First-principles data

GFN1-xTB (tight binding) run on In2PAs (Pm) finished: bulk modulus B = 60 GPa
DFT (LDA) run on PtNiAl2 (I-4m2) finished: bulk modulus B = 205 GPa
DFT-HSE06 run on NaNi2Ga (P6_3/mmc, #194) finished: bulk modulus B = 37 GPa
DFT-PBEsol run on Ti4Mo (R-3m, #166) finished: bulk modulus B = 136 GPa
DFT-HSE06 run on Ag3TlHfS4 (P-43m) finished: bulk modulus B = 33 GPa
DFT-PBEsol run on ScAg2SbS4 (P2/m, #10) finished: bulk modulus B = 81 GPa
SOGGA run on La3RuSn (Pm-3m, #221) finished: bulk modulus B = 61 GPa
PET-OMAD-S (machine-learned potential) run on ordered HfSi0.5Ge0.5 (Pmmm, #47) finished: bulk modulus B = 124 GPa
DFT (LDA) run on BiO2 (C2/c) finished: bulk modulus B = 125 GPa
DFT-PBEsol run on Mn5Pt (P-62m, #189) finished: bulk modulus B = 312 GPa
DFT-PBEsol run on Sc2Ir2Al (Immm) finished: bulk modulus B = 154 GPa
PET-OMat-S (machine-learned potential) run on ZrCr2AlC2 (P63/mmc) finished: bulk modulus B = 144 GPa
DFT-PBEsol run on Y3Li4Ge4 (Immm, #71), with the lattice vectors of Y3Cu4Ge4 finished: bulk modulus B = 85 GPa
EAM (force field) run on AuCu2Ag (P4/mmm, #123) finished: bulk modulus B = 126 GPa
r2SCAN+D3(BJ) run on Ag2HfCl6 (R-3, #148) finished: bulk modulus B = 24 GPa
DFT-PBEsol run on ScWO4 (Cmmm) finished: bulk modulus B = 214 GPa
PET-OMat-S (machine-learned potential) run on Ru3CuZn4 (Cmcm, #63) finished: bulk modulus B = 158 GPa
DFT (LDA) run on AuZn2Ag (P4/mmm) finished: bulk modulus B = 157 GPa
DFT-PBEsol run on RbSrSb (P63/mmc) finished: bulk modulus B = 26 GPa
DFT (LDA) run on Co4Al3Si (P4/mmm, #123) finished: bulk modulus B = 217 GPa
rVV10 run on C16H22Br6F2N2Pb (P-1, #2) finished: bulk modulus B = 13 GPa
MACE-MPA-0 (machine-learned potential) run on NbNi3 (P2_1/m, #11) finished: bulk modulus B = 222 GPa
SevenNet-l3i5 (machine-learned potential) run on Sr4Sb2S (I4/mmm) finished: bulk modulus B = 33 GPa
MACE-MPA-0 (machine-learned potential) run on Cu4MnSi2S7 (C2) finished: bulk modulus B = 79 GPa